[r²SCAN] K2Mg(CO3)2 in R-3m, no. 166: hull distance = 0.0 meV/atom, cohesive energy = 5.30 eV/atom, mass per unit volume = 2.80 g cm⁻³; vs expt.: density = 2.671 g/cm³ (single crystal)
[r2SCAN+U] K2TlNpBr6 in P2_1/c, no. 14: J_s = 0.12 T
[r2SCAN+U] BaZnNiF7 in P2_1/c, no. 14: electron occupation of the 5p subshell per barium atom = 6.0, DOS-weighted average of E − E_VBM over occupied Ba 5p states = -9.33 eV, electron occupation of the 3d subshell per zinc atom = 9.9, DOS-weighted average of E − E_VBM over occupied Zn 3d states = -3.01 eV, electron occupation of the 3d subshell per nickel atom = 7.9, DOS-weighted average of E − E_VBM over occupied Ni 3d states = -3.30 eV
[r2SCAN+rVV10] Rb3Ac3PuS8 in R-3m, no. 166: electron DOS mass m_de = 8.4 m_e, CB effective density of states at 300 K = 6.1e+20 cm^-3, energy separation to the next conduction band of the same spin = 0.10 eV, separation between E_c↑ and E_c↓ = 1.14 eV, effective hole mass = 1.6 m_e, hole DOS effective mass = 1.7 m_e
[r2SCAN+U] MgNiFe4O8 in C2/m, no. 12: B_0 = 191 GPa
[r²SCAN] YTaCo4B4 in P4/mmm, no. 123: EFG tensor eigenvalue V_zz for Y = -7.62 ×10²¹ V/m², asymmetry parameter of the electric field gradient at Y = 0.00, EFG tensor eigenvalue V_zz for Ta = -23.9 ×10²¹ V/m², asymmetry parameter of the electric field gradient at Ta = 0.00, size of the Ta NMR quadrupolar coupling C_Q = 1834 MHz, maximum tantalum nuclear quadrupole resonance (NQR) frequency = 393 MHz
[r2SCAN+rVV10] ScInSe3 in Cmc21: average Bader volume per Sc atom = 10.8 Å^3, average Bader volume per In atom = 17.9 Å^3, average Bader volume per Se atom = 33.0 Å^3
[r²SCAN] Sc3NiIr2 in P-3m1: electron occupation of the 3d subshell per scandium atom = 1.9, DOS-weighted average of E − E_F over occupied Sc 3d states = -2.72 eV, electron occupation of the 3d subshell per nickel atom = 8.9, DOS-weighted average of E − E_F over occupied Ni 3d states = -2.03 eV, electron occupation of the 5d subshell per iridium atom = 8.1, DOS-weighted average of E − E_F over occupied Ir 5d states = -3.07 eV
[HSE06] K2PmYO4 in P2/m, no. 10 (remark: 4f levels left out): computed band gap = 5.32 eV
[r²SCAN] CaPd2Al4 in P4_2/mnm, no. 136: spectral extent of optical hyperbolicity = 0.00 eV, mean imaginary dielectric constant ε₂ due to interband transitions at wavelengths of 800 to 2500 nm = 53
[r²SCAN] Zr3Fe8Ge in R3m, no. 160: 11 component of the elastic stiffness tensor in Voigt notation = 253 GPa, 12 component of the elastic stiffness tensor in Voigt notation = 102 GPa, 13 component of the elastic stiffness tensor in Voigt notation = 88.2 GPa, 33 component of the elastic stiffness tensor in Voigt notation = 259 GPa, 44 component of the elastic stiffness tensor in Voigt notation = 60.0 GPa, 14 component of the elastic stiffness tensor in Voigt notation = -10.2 GPa
[r²SCAN] Ca6Ag2In in Immm, no. 71: cell volume per atom = 31.5 Å³ per atom